Q: What does DFT-r2SCAN give for Zn_Hf near the a-HfO2/a-In3GaZn2O8 interface (z = 1.7 Å into a-HfO2 (z = 0 at interface 2), bonding neighbors: 6 O) (remark: one site in one model; involves a charge at which the stack's own anions bond to each other; not converged with the cell's size; the same calculation in HSE06 missed its lab check)?
A: The (0/-2) charge transition level above the a-In3GaZn2O8 VBM is 0.72 eV.